Calculated properties

We ran r²SCAN+rVV10//rev-vdW-DF2 on Ru(CH3C(O)CHC(CH2)O)(acac)(CO)2 adsorbed on Ru(0001) precovered with 15.7 Si per nm² (1.59 nm² cell, acac: acetylacetonate) (remark: the same calculation in rev-vdW-DF2 missed its lab check on clean surfaces; an adsorbed state may be short-lived; the search may have missed a lower arrangement of the layer; the clean surface was searched harder than the layer) and found that its weakening of adsorption relative to the clean surface (positive if weaker) is 1.19 eV.
When Si2H6/Si-terminated Mo3Si(110) with an Cl precoverage of 8.9 nm⁻² (1.35 nm² cell) is calculated with rev-vdW-DF2 (remark: this method missed its lab check on clean surfaces; an adsorbed state may be short-lived; an adsorbate has partly split; it binds differently on the clean surface), the weakening of adsorption relative to the clean surface (positive if weaker) is 1.44 eV.
When CHC-precovered Rh(111) (4.0 CHC per nm²) with adsorbed H2 (1.01 nm² cell) is calculated with optB88-vdW//rev-vdW-DF2 (remark: the same calculation in rev-vdW-DF2 missed its lab check on clean surfaces; the surface itself rearranges; an adsorbed state may be short-lived; it may split as it lands), the weakening of adsorption relative to the clean surface (positive if weaker) is 0.15 eV.
When HCOOH adsorbed on Ir(111) precovered with 1.9 hfac per nm² (1.61 nm² cell, hfac: hexafluoroacetylacetonate) is calculated with optB88-vdW//rev-vdW-DF2 (remark: the same calculation in rev-vdW-DF2 missed its lab check on clean surfaces; the clean surface's cell may differ in width), the weakening of adsorption relative to the clean surface (positive if weaker) is -0.09 eV.
We ran RPBE//rev-vdW-DF2 on C2H5 adsorbed on the (110) face of molybdenum already covered with 2.3 cyclopentadienyl ligands per square nanometer (1.75 nm² cell) (remark: the same calculation in rev-vdW-DF2 missed its lab check on clean surfaces; the clean surface's cell may differ in width) and found that its weakening of adsorption relative to the clean surface (positive if weaker) is 0.42 eV.
We ran optB88-vdW//rev-vdW-DF2 on SiH3SiH2SiH2 adsorbate on Ni/Si-terminated NiSi(111) with a preadsorbed iPr-dad density of 0.6 nm⁻² (1.54 nm² cell, iPr-dad: 1,4-diisopropyl-1,4-diazabutadiene) (remark: the same calculation in rev-vdW-DF2 missed its lab check on clean surfaces; the clean surface's cell may differ in width) and found that its weakening of adsorption relative to the clean surface (positive if weaker) is -0.13 eV.
When Ni(CH2CHCH2)2 adsorbed on Si-terminated NiSi2(111) precovered with 5.2 CH2CHCH2 per nm² (1.15 nm² cell) is calculated with optB88-vdW//rev-vdW-DF2 (remark: the same calculation in rev-vdW-DF2 missed its lab check on clean surfaces; the surface itself rearranges; it may split as it lands; the layer has a lower arrangement that the search missed; the search may have missed a lower arrangement of the layer; it binds differently on the clean surface), the weakening of adsorption relative to the clean surface (positive if weaker) is 2.18 eV.
We ran rev-vdW-DF2 on AlI3/NiAl(110) (Al/Ni termination, acac precoverage 2.4 × 10¹⁴ cm⁻²) (1.64 nm² cell, acac: acetylacetonate) (remark: this method missed its lab check on clean surfaces; it may split as it lands; the clean surface's cell may differ in width) and found that its weakening of adsorption relative to the clean surface (positive if weaker) is 0.49 eV.
We ran r²SCAN+rVV10//rev-vdW-DF2 on Al(CH3)2 on Al-terminated γ-TiAl(110) with 8.8 Cl nm⁻² preadsorbed (1.37 nm² cell) (remark: the same calculation in rev-vdW-DF2 missed its lab check on clean surfaces; the surface itself rearranges; the layer rearranges into a lower form than its reference; an adsorbed state may be short-lived; the search may have missed a lower arrangement of the layer; may include a further rebuilding of the surface; the layer is metastable; the slab's lower magnetic state isn't used; it binds differently on the clean surface) and found that its weakening of adsorption relative to the clean surface (positive if weaker) is 0.16 eV.
When IrCl3 adsorbed on Si-terminated IrSi(011) (axes b < a < c) precovered with 7.6 CH3 per nm² (1.57 nm² cell) is calculated with rev-vdW-DF2 (remark: this method missed its lab check on clean surfaces; the layer rearranges into a higher form than its reference, and a lower one may exist; it may split as it lands; a bond is so stretched that an adsorbate may be little more than its pieces; an adsorbed state may be short-lived), the weakening of adsorption relative to the clean surface (positive if weaker) is 2.30 eV.
When Co(CO)3(NO)/Si-terminated CoSi2(111) with an Co precoverage of 5.4 nm⁻² (1.12 nm² cell) is calculated with optB88-vdW//rev-vdW-DF2 (remark: the same calculation in rev-vdW-DF2 missed its lab check on clean surfaces; an adsorbed state may be short-lived; it may split as it lands; it binds differently on the clean surface), the weakening of adsorption relative to the clean surface (positive if weaker) is -2.29 eV.
When Si3H8 adsorbed on the N(CH3)2-precovered Si-terminated NbSi2(10-12) surface (3.9 N(CH3)2/nm²) (1.53 nm² cell) is calculated with optB88-vdW//rev-vdW-DF2 (remark: the same calculation in rev-vdW-DF2 missed its lab check on clean surfaces; an adsorbed state may be short-lived; it may split as it lands; it binds differently on the clean surface), the weakening of adsorption relative to the clean surface (positive if weaker) is 0.52 eV.
We ran RPBE//rev-vdW-DF2 on Ni(CH2CHCH2)Cp adsorbed on Ni-terminated δ-Ni2Si(100) (axes b < a < c) precovered with 1.9 CH2CHCH2 per nm² (1.05 nm² cell) (remark: the same calculation in rev-vdW-DF2 missed its lab check on clean surfaces; it binds differently on the clean surface) and found that its weakening of adsorption relative to the clean surface (positive if weaker) is 1.85 eV.
We ran RPBE//rev-vdW-DF2 on HBr on Al/Sc-terminated Al3Sc(111) with 8.6 preadsorbed Br atoms/nm² (1.16 nm² cell) (remark: the same calculation in rev-vdW-DF2 missed its lab check on clean surfaces; an adsorbed state may be short-lived; it binds differently on the clean surface) and found that its weakening of adsorption relative to the clean surface (positive if weaker) is 0.11 eV.
When H2 adsorbed on Ru/Si-terminated CsCl-type RuSi(110) precovered with 14.4 H per nm² (0.97 nm² cell) is calculated with r²SCAN+rVV10//rev-vdW-DF2 (remark: the same calculation in rev-vdW-DF2 missed its lab check on clean surfaces; it binds differently on the clean surface), the weakening of adsorption relative to the clean surface (positive if weaker) is 0.43 eV.
We ran r²SCAN+rVV10//rev-vdW-DF2 on CH3 adsorbed on Si-terminated tetragonal MoSi2(112) precovered with 3.6 (Cp) per nm² (1.65 nm² cell) (remark: the same calculation in rev-vdW-DF2 missed its lab check on clean surfaces; the search may have missed a lower arrangement of the layer; the clean surface's cell may differ in width) and found that its weakening of adsorption relative to the clean surface (positive if weaker) is 0.58 eV.
When TaCl5 adsorbed on the CH3-precovered Si-terminated TaSi2(10-12) surface (6.5 CH3/nm²) (1.53 nm² cell) is calculated with RPBE//rev-vdW-DF2 (remark: the same calculation in rev-vdW-DF2 missed its lab check on clean surfaces; the surface itself rearranges; the clean surface was searched harder than the layer; it binds differently on the clean surface), the weakening of adsorption relative to the clean surface (positive if weaker) is 0.37 eV.
When Co/Si-terminated CoSi(100) precovered with 1.9 (EtCp) per nm², with CH3 adsorbed (1.56 nm² cell) is calculated with rev-vdW-DF2 (remark: this method missed its lab check on clean surfaces; the clean surface's cell may differ in width), the weakening of adsorption relative to the clean surface (positive if weaker) is 0.06 eV.
When SiHCl3 adsorbed on Si-terminated C54-TiSi2(111) precovered with 8.8 Br per nm² (1.36 nm² cell) is calculated with RPBE//rev-vdW-DF2 (remark: the same calculation in rev-vdW-DF2 missed its lab check on clean surfaces; the surface itself rearranges; a pose with a barely broken bond is lower; an adsorbed state may be short-lived; the layer has a lower arrangement that the search missed; the search may have missed a lower arrangement of the layer; may include a further rebuilding of the surface; the layer is metastable), the weakening of adsorption relative to the clean surface (positive if weaker) is -0.02 eV.